Crystal, Space group, System, measured, Functional, Remark, Result
TiCoNiZn, I-4m2, "(100) surface, 3.8 Å film", -, DFT (PBEsol), -, E_vac − EF 4.33 eV
ZnGePAs, Cc, -, -, DFT (PBEsol), -, unit-cell edge length a 7.842 Å; b-axis lattice constant 7.843 Å; c-axis length 6.715 Å; crystal density 4.812 g/cm3; mean nearest-neighbour distance 2.366 Å; conventional unit-cell parameter β 125.4 °
Pt2AuCu9, P4/mmm, "V(Cu) (q = 0) center (site 2 of 4), 48-atom cell", -, r2SCAN+SOC, -, D(E) averaged from about 0.4 eV below to about 0.4 eV above EF 0.352 states/eV per atom
K2Li2ThS4, C2/m, "(010) surface, 8.2 Å film", -, HISS, -, computed minimum direct band gap 2.752 eV
ScTlGeBr6, P312, "(11-20) surface, 3.5 Å film", -, HISS+SOC, -, computed minimum direct band gap 3.830 eV
tetragonal SrHfO3, I4/mcm, -, "SrHfO3 (cubic perovskite, Pm-3m): band gap 6.1 eV", rVV10, -, computed widest band gap in the vicinity of the Fermi level 4.137 eV; computed HOMO-LUMO energy gap ΔEHL 4.137 eV
Ti3Ru2Pt, P4/mmm, "(101) surface, 11.7 Å film", -, DFT (LDA), doubtful: it includes the strain energy of another functional's geometry, E_surf 2.88 J/m^2
Cs3KAg2As2, Pm, -, -, MACE-MPA-0 (machine-learned potential), -, volume per atom 36.4 A^3/atom
Pb2Sn4SSe5, P1, "I(Se) center (site 3 of 5), 1 in 10", -, PET-OMAD-S (machine-learned potential), -, ΔE_sub 0.35 eV
tetragonal SrTiO3, -, "Rh(Sr) center, 1 in 8", -, DFT (PBEsol), -, ΔE_sub 9.31 eV
Pt5Ag6, Cm, "V(Pt) (q = 0) center (next to 7 Ag and 5 Pt), 33-atom cell", -, MS0, -, D(E) averaged from about 0.4 eV below to about 0.4 eV above EF 0.587 states/eV per atom
Ta4Ir4Al7Pb, I4/mmm, middle pair, -, HSEsol, doubtful: it includes the strain energy of another functional's geometry, pairwise interaction energy ΔE_int (positive = repulsive) -0.113 eV
Y6NiSn2, P-62m, "Ge(Sn) center, 1 in 6", -, hybrid DFT (HSE06), -, D(E) averaged from about 0.4 eV below to about 0.4 eV above EF 0.978 states/eV per atom
HgZn5SeTe5, Cm, "Se(i) (q = 0) center, 36-atom cell", -, GW (G0W0 from r2SCAN), -, computed widest band gap in the vicinity of the Fermi level 1.806 eV; computed HOMO-LUMO energy gap ΔEHL 1.806 eV
AgCo2NiF8, Cmmm, "(010) surface, 10.2 Å film", -, DFT (PBEsol), not the ground state, E_surf 0.26 J/m^2
In5Ga3Te2Se6, Cm, -, -, rVV10, -, formation energy -0.45 eV atom⁻¹